YAuTe₂ (R3̄m, #166)
functional: r²SCAN
remark: doubtful: two programs disagree under PBEsol
mean distance between the Te site and its first-shell neighbors: 2.562 Å

Ga₇PSb₆ (I4̄m2, #119)
functional: GGA-PBEsol
formation enthalpy: -0.13 eV per atom

Sr₂Cu₃Ge (R3̄m, #166)
functional: HSE
bulk modulus K: 49 GPa

In₂CuGa₃O₆ (C2/m, #12), -3% (001) biaxial strain
functional: r²SCAN
average DOS within approximately ±0.4 eV of the Fermi level: 0.207 states/eV per atom
strain energy per atom: 23.79 meV atom⁻¹
average in-plane stress (tensile positive): -11.11 GPa